First-principles data

## UAu2Pb (I4/mmm), (001) surface
RPBE results
H adsorption energy (RPBE): 0.18 eV
ΔE_ads(CO) at the RPBE level: -0.84 eV
energy of adsorption of H minus that of CO using the Hammer–Hansen–Nørskov revised PBE (RPBE) functional: 1.01 eV